DFT results

Compound & Space group & Case & Method & Remark & Result \\
\hline
rhombohedral MoWS₄ & R3m, No. 160 & neutral V_W defect, 24 atoms per supercell & PBE+D3(BJ) & - & theoretical electronic gap between occupied and empty levels 0.000 eV \\
Mo2SSe3 & P3m1 & neutral Mo vacancy (next to 3 S and 3 Se), 24-atom cell & DFT-HSE06 & doubtful: the moment doesn't fit the electron count, so bands are partly filled on this k-mesh & theoretical electronic gap between occupied and empty levels 0.000 eV; net μ_spin per cell 1.5 Bohr magnetons; maximum local spin moment 0.240 Bohr magnetons \\
layered perovskite potassium tetrafluoromanganate(II) & - & neutral Hᵢ defect, 28 atoms per supercell & DFT-HSE06 & - & theoretical electronic gap between occupied and empty levels 2.521 eV; net μ_spin per cell 1 Bohr magnetons; maximum local spin moment 4.203 Bohr magnetons \\
SnSi5 & P21/m & neutral Si vacancy (site 3 of 5), 24-atom cell & DFT (LDA) & - & theoretical electronic gap between occupied and empty levels 0.000 eV \\
SnGe3 & Pmn21 & neutral Sn interstitial, 32-atom cell & r²SCAN+D3(BJ)-ATM & - & theoretical electronic gap between occupied and empty levels 0.000 eV \\
Sn₃SSe₃Te₂ & - & sheet & DFT-PBEsol & - & theoretical electronic gap between occupied and empty levels 0.000 eV \\
rhombohedral GaAlIn₂Sb₄ & R3m, No. 160 & - & DFT (LDA) & - & theoretical electronic gap between occupied and empty levels 0.000 eV \\
Pb3ZrTi2O9 & Pmm2 & Ag substituting for Pb (site 2 of 2), 1 in 6 & HSEsol & - & theoretical electronic gap between occupied and empty levels 1.712 eV; net μ_spin per cell 1 Bohr magnetons; maximum local spin moment 0.394 Bohr magnetons \\
rhombohedral AlGa₃P₂As₂ & R3m, No. 160 & neutral P_Ga defect (next to 3 As and 1 P), 32 atoms per supercell & revTPSS & - & theoretical electronic gap between occupied and empty levels 0.000 eV \\
hexagonal HCdOCl & P6₃mc, No. 186 & neutral V_H defect, 32 atoms per supercell & DFT-HSE06 & - & theoretical electronic gap between occupied and empty levels 2.464 eV; net μ_spin per cell 1 Bohr magnetons; maximum local spin moment 0.847 Bohr magnetons \\
KMgP & Cmme & neutral H interstitial, under -4.5% of biaxial strain in the (110) plane (on the ordered crystal's own axes), 24-atom cell & HSE06@PBE & - & theoretical electronic gap between occupied and empty levels 0.790 eV; maximum local spin moment 0.079 Bohr magnetons \\
tetragonal Ga₂InSb₃ & I4̄m2, No. 119 & neutral V_Sb defect (next to 4 Ga), 30 atoms per supercell & DFT-PBEsol & - & theoretical electronic gap between occupied and empty levels 0.000 eV \\
tetragonal AgCuBr₂ & P4̄m2, No. 115 & neutral Ag_Cu defect, 32 atoms per supercell & PBE+D3(BJ) & - & theoretical electronic gap between occupied and empty levels 0.194 eV \\
Mo2S3Se & P-3m1 & neutral S vacancy (site 1 of 3), 36-atom cell & GFN1-xTB (tight binding) & doubtful: it relaxed to a cell whose proportions differ from the given one's by over 8% & theoretical electronic gap between occupied and empty levels 0.105 eV \\
trigonal Al₃In₂ScN₆ & P3m1, No. 156 & neutral V_Al defect (site 1 of 3), 36 atoms per supercell & DFT-PBEsol & doubtful: the moment doesn't fit the electron count, so bands are partly filled on this k-mesh & theoretical electronic gap between occupied and empty levels 0.000 eV \\
monoclinic MoWSi₄ & P2, No. 3 & Ge_Si defect (site 4 of 8), 1 out of 24 & rev-vdW-DF2 & - & theoretical electronic gap between occupied and empty levels 0.000 eV \\
half-Heusler yttrium platinum bismuthide & - & neutral V_Bi defect, 24 atoms per supercell & DFT-r2SCAN & - & theoretical electronic gap between occupied and empty levels 0.000 eV \\
monoclinic AlGa₂SbAs₂ & Cm, No. 8 & Ge_As defect (next to 1 Al and 3 Ga), 12.5% Ge doping & DFT-r2SCAN & - & theoretical electronic gap between occupied and empty levels 0.000 eV \\
stannite copper cadmium tin sulfide & - & Se_S defect, 1 out of 16 & r²SCANh & - & theoretical electronic gap between occupied and empty levels 0.888 eV \\
zinc-blende ZnS & F4̄3m, No. 216 & Cu_Zn defect, 6.25% Cu doping & DFT-r2SCAN & - & theoretical electronic gap between occupied and empty levels 0.000 eV \\
La2FeAlO6 & R-3 & - & PW91 & - & theoretical electronic gap between occupied and empty levels 0.295 eV \\
trigonal MoSTe & P3m1, No. 156 & neutral S_Te defect (site 4 of 4), 36 atoms per supercell & DFT-PBE & - & theoretical electronic gap between occupied and empty levels 0.000 eV \\
3C-SiC & F-43m & neutral Li interstitial, 32-atom cell & PBE0 & - & theoretical electronic gap between occupied and empty levels 0.000 eV \\
monoclinic Ge₉Si & Cm, No. 8 & neutral Hᵢ defect, 30 atoms per supercell & DFT-PBEsol & - & theoretical electronic gap between occupied and empty levels 0.000 eV \\
Ti₄S₄TeSe₃ & - & sheet & GFN1-xTB (tight binding) & - & theoretical electronic gap between occupied and empty levels 0.083 eV \\
monoclinic Sn₃GeSi₂N₈ & Pm, No. 6 & neutral V_N defect (site 4 of 8), 28 atoms per supercell & revPBE+D3(BJ) & - & theoretical electronic gap between occupied and empty levels 0.000 eV \\
monoclinic Sn₂Pb₃S₄Se & Cm, No. 8 & Ga_Sn defect (next to 3 S and 3 Se), 1 out of 6 & DFT-PBE & - & theoretical electronic gap between occupied and empty levels 0.000 eV \\
rhombohedral Ru₄Ge₃Si & R3, No. 146 & Co_Ru defect (next to 6 Ge, 6 Ru and 1 Si), 1 out of 16 & DFT (LDA) & - & theoretical electronic gap between occupied and empty levels 0.000 eV \\
Cd5HgSe2Te4 & P3m1 & Bi substituting for Se (site 2 of 2), 1 in 6 & DFT (LDA) & - & theoretical electronic gap between occupied and empty levels 0.000 eV \\
cubic In₄Sb₃P & P4̄3m, No. 215 & Zn_In defect, 25% Zn doping & RPBE+U & - & theoretical electronic gap between occupied and empty levels 0.000 eV \\
monoclinic magnesium metagermanate (MgGeO₃) & Cm, No. 8 & Ga_Ge defect (6-fold site), 25% Ga doping & DFT-PBEsol & - & theoretical electronic gap between occupied and empty levels 0.000 eV \\
orthorhombic chromium trioxide (CrO₃) & Ama2, No. 40 & N_O defect (site 1 of 3), 16.7% N doping & TPSS & - & theoretical electronic gap between occupied and empty levels 0.737 eV \\